inverse spinel dimagnesium titanate in Imma, #74, ε_biax = -1.5% in the (001) plane by GGA-PBEsol → longest Ti–neighbour distance in the first coordination sphere 1.985 angstrom, (001) out-of-plane strain 1.701 %